compound; symmetry; case; functional; remark; E_vac − E_VBM [eV]; experiment
ordered KCl0.6Br0.4; R-3m; (11-20) surface plane, 6.8 Å slab; PBEsol; -; 5.52; -
SiO2; -; slab model of the (100) surface, approx. thickness 8 Å, S instead of the outermost O; HSEsol; -; 5.00; -
GaIn2P3; Imm2; (010) surface plane, 6.1 Å slab; HSE06@PBE; -; 5.43; -
SnS; Pnma; (010) surface plane, 6.0 Å slab; r2SCAN; -; 5.01; SnS (Pnma): ionisation energy 4.71 eV (single crystal, 300 K, XPS)
1T-PtSSe; -; two-dimensional (2D) nanosheet, 1-layer-thick film; PBE; doubtful; 6.34; -
ordered PbSe0.5Te0.5; R-3m; (11-20) surface plane, 8.8 Å slab; LDA; -; 4.92; -
SnGe2; P3m1; (11-20) surface plane, d_slab = 6.3 Å, hydrogen termination; PBE; -; 4.59; -
cubic BN; -; (110) surface plane, 6.4 Å slab; PBE; -; 6.51; -
BiSbSeTe2; C2/m; two-dimensional (2D) nanosheet, 1-layer-thick film; HSE06@PBE; -; 5.38; -
ordered Hf0.5Zr0.5O2; P2_1; (001) surface plane, 5.3 Å slab; PBE; -; 3.91; -
Al2InPAs2; Imm2; (100) surface plane, 8.2 Å slab; PBE; -; 5.31; -
GeSb2S2Te2; R3m; two-dimensional (2D) nanosheet, thickness of 2 layers; LDA; doubtful; 5.17; -
AgO4I; I-42m; (110) surface, 11.1 Å film; PBE; -; 6.86; -
delafossite AlAgO2; R-3m; (11-20) surface plane, 5.8 Å slab; PBEsol; -; 5.52; -
CuLiCl2; P3m1; (11-20) surface plane, 5.8 Å slab; PBE+D3; -; 5.32; -
ordered GaP0.2As0.8; R3m; (11-20) surface plane, 7.9 Å slab; PBEsol; -; 5.03; -